First-principles data

formula	case	method	remark	core-level C 1s binding-energy shift (relative to C bonded to 2 H, O and C in gaseous Si(OEt)4) [eV]	initial-state part of the C 1s shift (relative to C bonded to 2 H, O and C in gaseous Si(OEt)4) [eV]	final-state (screening) part of the C 1s shift (relative to C bonded to 2 H, O and C in gaseous Si(OEt)4) [eV]
dried amorphous SiO$_{2}$ surface with strained, exposed Si and a free OH density of 1.4 nm⁻²	C atom (in C2H5O; bonded to 2 H, O and C) of reacted Si(OEt)4 (split into C6H15O3Si (on O) and C2H5O (on Si)), surface coverage 0.69 nm⁻²	r2SCAN ΔSCF on r2SCAN+rVV10 geometries	not checked against measurements; one small patch, and a learned potential made the glass; the surface is metastable, as it has a lower form; other products may be lower	0.23	1.02	-0.79